Relaxed structures from a DFT study of the reaction CH3* + H* → CH4(g) (recombinative desorption) at an adatom and the nearest rest atom (Ge-CH3 and Sn-H) on otherwise clean Ge(111)-2×2 with adatoms

They can include metastable forms and reference structures, such as a clean host or a free molecule. Learned potentials proposed many of the starting structures, and made any amorphous part.

A slab (CGe98H16Sn), relaxed in r2SCAN+rVV10 with the first 36 atoms held:
116
Lattice="13.8573 0 0 6.9286 12.0007 0 0 0 30" pbc="T T F"
H 0 0 6
H 6.929 0 6
H 3.464 2 6
H 10.393 2 6
H 6.929 4 6
H 13.857 4 6
H 3.464 6 6
H 10.393 6 6
H 6.929 8.001 6
H 13.857 8.001 6
H 10.393 10.001 6
H 17.322 10.001 6
Ge 0 0 7.54
Ge 6.929 0 7.54
Ge 3.464 2 7.54
Ge 10.393 2 7.54
Ge 6.929 4 7.54
Ge 13.857 4 7.54
Ge 3.464 6 7.54
Ge 10.393 6 7.54
Ge 6.929 8.001 7.54
Ge 13.857 8.001 7.54
Ge 10.393 10.001 7.54
Ge 17.322 10.001 7.54
Ge 2.309 0 8.357
Ge 9.238 0 8.357
Ge 5.774 2 8.357
Ge 12.703 2 8.357
Ge 2.309 4 8.357
Ge 9.238 4 8.357
Ge 5.774 6 8.357
Ge 12.703 6 8.357
Ge 9.238 8.001 8.357
Ge 16.167 8.001 8.357
Ge 5.774 10.001 8.357
Ge 12.703 10.001 8.357
Ge 2.305 0.008 10.812
Ge 5.768 2 10.756
Ge 12.703 2 10.803
Ge 2.305 3.993 10.813
Ge 9.235 4.006 10.807
Ge 5.782 6.001 10.812
Ge 12.706 6.006 10.754
Ge 9.236 7.997 10.81
Ge 16.165 8.005 10.809
Ge 5.777 9.995 10.754
Ge 12.711 10.001 10.812
Ge 16.164 11.996 10.807
Ge 4.632 0.02 11.607
Ge 8.045 1.999 11.588
Ge 4.633 3.979 11.605
Ge 11.567 4.034 11.583
Ge 14.99 5.998 11.603
Ge 4.631 8.019 11.603
Ge 11.56 7.98 11.602
Ge 8.061 10.002 11.602
Ge 18.495 11.966 11.584
Ge 15.002 2 11.662
Ge 8.088 6.002 11.663
Ge 15.017 9.999 11.664
Ge 8.02 2 14.025
Ge 11.583 4.067 14.016
Ge 18.512 11.934 14.017
Ge 4.668 0.063 14.068
Ge 14.985 2.001 14.135
Ge 4.669 3.936 14.066
Ge 8.096 6.013 14.137
Ge 14.918 5.988 14.059
Ge 11.586 7.916 14.058
Ge 18.513 8.085 14.06
Ge 7.99 10.013 14.058
Ge 15.024 9.99 14.138
Ge 10.403 1.999 14.457
Ge 17.317 6.005 14.482
Ge 10.387 9.991 14.484
Ge 13.84 0.012 15.019
Ge 3.435 1.999 14.965
Ge 6.959 4.012 14.986
Ge 13.839 3.988 15.018
Ge 10.392 5.984 15.018
Ge 6.931 7.996 15.002
Ge 13.862 8.004 15.003
Ge 17.32 10.017 15.021
Ge 13.888 11.988 14.988
Ge 10.4 2.007 16.782
Ge 17.299 6.036 16.881
Ge 10.377 9.997 16.882
Ge 3.36 2.008 17.453
Ge 7.019 4.076 17.483
Ge 13.693 4.122 17.527
Ge 10.571 5.985 17.526
Ge 13.778 7.821 17.507
Ge 6.854 8.188 17.502
Ge 17.499 10.029 17.529
Ge 13.952 11.931 17.486
Ge 20.619 11.886 17.528
Ge 16.134 4.155 18.043
Ge 5.655 6.07 18.042
Ge 16.216 7.942 18.049
Ge 9.291 8.071 18.038
Ge 12.584 9.938 18.048
Ge 9.429 0.182 18.12
Ge 12.475 2.003 18.118
Ge 9.426 3.829 18.119
Ge 9.204 11.86 18.051
Sn 5.768 2.002 18.387
Ge 12.698 6.003 18.774
Ge 19.629 10 18.773
Ge 17.308 6.023 19.488
Ge 10.375 9.978 19.489
Ge 10.416 2.006 19.689
H 5.748 2.004 20.11
C 10.411 2.011 21.659
H 10.843 1.077 22.017
H 9.386 2.106 22.015
H 11.004 2.854 22.011
